Calculated properties

CaCuZn2 in R3m
functional: PBEsol
elastic Debye temperature θD: 289.2 K

Cd2ZnSe2Te in I-4m2
functional: PBEsol
elastic Debye temperature θD: 191.2 K